Task: estimate the RPBE//rev-vdW-DF2 result for the reaction vtms* → Si(CH3)2(CHCH2)* + CH3* on Al/Cu-terminated θ-CuAl2(101) (vtms: vinyltrimethylsilane, SiC5H12) (remark: the reactant is unbound in this method, so this means little).
Answer: ETS − EIS, with the adsorbed reactant as initial state 1.65 eV

Q: What does RPBE//rev-vdW-DF2 give for the reaction Rh(acac)3* → Rh(acac)2* + acac* on Rh(111) precovered with 0.6 acac per nm² (1.57 nm² cell, acac: acetylacetonate) (remark: an earlier saddle may be higher; the reactant is unbound in this method, so this means little)?
A: The ETS − EIS, with the adsorbed reactant as initial state is 1.55 eV.

Task: estimate the optB88-vdW//rev-vdW-DF2 result for the elementary step SiH4* → SiH3* + H* on Mo(110) precovered with 2.3 cyclopentadienyl groups per nm² (surface cell area 1.75 nm²) (remark: the same calculation in rev-vdW-DF2 missed its lab check on clean surfaces' barriers; an adsorbed state may be short-lived; it may split as it lands).
Answer: ETS − EIS, with the adsorbed reactant as initial state 0.01 eV

Q: What does optB88-vdW//rev-vdW-DF2 give for the reaction chd* → cyclo[CH2CHCHCHCHCH]* + H* on Ir(111) precovered with 1.9 hfac per nm² (1.61 nm² cell, chd: 1,3-cyclohexadiene, hfac: hexafluoroacetylacetonate) (remark: the same calculation in rev-vdW-DF2 missed its lab check on clean surfaces' barriers)?
A: The ETS − EIS, with the adsorbed reactant as initial state is 0.54 eV.

Q: What does RPBE//rev-vdW-DF2 give for H abstraction from CH3CH2I* to give CH3CHI* and H* on Ru(0001) bearing 1.3 PhEt per nm² (1.59 nm² cell, PhEt: ethylbenzene) (remark: further bonds break past the saddle; the top lies below the separated reactants or products)?
A: The ETS − EIS, with the adsorbed reactant as initial state is 1.32 eV.

Q: What does RPBE//rev-vdW-DF2 give for the reaction Al(CH3)3* → Al(CH3)2* + CH3* on Al-terminated γ-TiAl(110) precovered with 8.8 Cl per nm² (surface cell area 1.37 nm²) (remark: the surface itself rearranges; the layer rearranges into a lower form than its reference; an adsorbed state may be short-lived; the layer has a lower arrangement that the search missed; counts from the reactant's rearranged layer; the search may have missed a lower arrangement of the layer; may include a further rebuilding of the surface; the layer is metastable; the reactant is unbound in this method, so this means little)?
A: The ETS − EIS, with the adsorbed reactant as initial state is 0.50 eV.

Q: What does optB88-vdW//rev-vdW-DF2 give for the decomposition of surface-bound CH3C(O)O to surface-bound CH2C(O)O and hydrogen adatom on Pt(111) (remark: the same calculation in rev-vdW-DF2 missed its lab check)?
A: The ETS − EIS, with the adsorbed reactant as initial state is 1.57 eV.

Task: estimate the RPBE//rev-vdW-DF2 result for the reaction HCO* → CO* + H* on Si-terminated ZrSi2(021) (axes c < a < b).
Answer: ETS − EIS, with the adsorbed reactant as initial state 1.07 eV

Task: estimate the r2SCAN+rVV10//rev-vdW-DF2 result for the reaction Al(CH3)3F* → Al(CH3)3* + F* on Al/Ru-terminated RuAl(110) (remark: the same calculation in rev-vdW-DF2 missed its lab check; a bond is so stretched that an adsorbate may be little more than its pieces; only an estimate, as no saddle converged; the slab's lower magnetic state isn't used).
Answer: ETS − EIS, with the adsorbed reactant as initial state 0.25 eV

Task: estimate the RPBE//rev-vdW-DF2 result for NH2* → NH* + H* on Si/Ti-terminated Ti5Si3(0001) (remark: the program warned about an electronic state).
Answer: ETS − EIS, with the adsorbed reactant as initial state 0.51 eV

Task: estimate the rev-vdW-DF2 result for the reaction Hf(N(CH3)2)3(Cp)* → Hf(N(CH3)2)2(Cp)* + N(CH3)2* on Si-terminated HfSi(210) (axes b < c < a) (remark: this method missed its lab check; DFT didn't follow the whole path).
Answer: ETS − EIS, with the adsorbed reactant as initial state 0.35 eV and apparent activation barrier, referenced to the gas-phase reactant -1.26 eV

Q: What does RPBE//rev-vdW-DF2 give for the reaction AlH(CH3O)* → AlH* + CH3O* on Al-terminated D023-ZrAl3(110)?
A: The ETS − EIS, with the adsorbed reactant as initial state is 0.66 eV.